Q: What does DFT-PBEsol give for Fe2PdAl2B2 (Cmmm)?
A: The bulk modulus is 193 GPa.

Task: estimate the DFT-PBEsol result for ScBi2S4Cl (C2/m) (remark: doubtful: it relaxed to a cell whose proportions differ from the given one's by over 8%).
Answer: bulk modulus 53 GPa

Task: estimate the DFT-PBEsol result for Zr4NbGa3 (I4/mcm).
Answer: bulk modulus 129 GPa

Task: estimate the SevenNet-l3i5 (machine-learned potential) result for Sr8RuIrO12 (R-3).
Answer: bulk modulus 92 GPa

Task: estimate the DFT-PBEsol result for HfTe4 (P4/mcc).
Answer: bulk modulus 30 GPa

Task: estimate the DFT-PBEsol result for Y3Sc2GaSe6 (Cm).
Answer: bulk modulus 71 GPa

Q: What does DFT-PBEsol give for ordered AlP0.5As0.5 (Pca2_1)?
A: The bulk modulus is 78 GPa.

Q: What does DFT-r2SCAN give for AcLaTl2Te2Se2 (P2/m)?
A: The bulk modulus is 31 GPa.

Task: estimate the DFT-PBEsol result for ordered CoSi1.5Ge0.5 (Pn-3m).
Answer: bulk modulus 183 GPa

Task: estimate the PET-OMat-S (machine-learned potential) result for CsPbBiCl6 (P312).
Answer: bulk modulus 11 GPa

Task: estimate the DFT-r2SCAN result for MgZn2HgSTe3 (Amm2).
Answer: bulk modulus 47 GPa

Q: What does EAM (force field) give for Mo2WPt6Ni3 (Cmmm)?
A: The bulk modulus is 190 GPa.

Q: What does PET-OMat-S (machine-learned potential) give for NaLiMnI3Br (P1)?
A: The bulk modulus is 7 GPa.

Q: What does Stillinger-Weber (force field) give for CdZn4S2Se3 (R3m)?
A: The bulk modulus is 71 GPa.

Q: What does DFT-PBEsol give for RbLiTeCl6 (P312)?
A: The bulk modulus is 13 GPa.

Task: estimate the DFT-PBEsol result for Pd2NiAu3Sn6 (C2/m).
Answer: bulk modulus 108 GPa